DFT (r2SCAN) predicts that Ti at the Σ13 (431) symmetric tilt boundary with a [$\bar{1}$11] tilt axis in bcc molybdenum (0.99 at/nm² of solute) (remark: this method missed its lab check; the solute's site lies off the boundary plane) has an E$_{seg}$ at the most stable site (reference: most stable site in bulk Mo, negative = bound) of -0.04 eV.